Simulation summary

formula & system & method & remark & mean segregation energy per solute atom from the most favorable site in bulk Ir, negative if bound [eV] \\
\hline
O segregated to the Σ75 (3 -4 0)/(2 -11 10) asymmetric grain boundary (52.2°) in fcc Ir & lowest arrangement found, 5.41 solute atoms per nm² & DFT (PBEsol) & not checked against measurements; the solute changed the boundary's structure; a lower structure may exist & -2.59 \\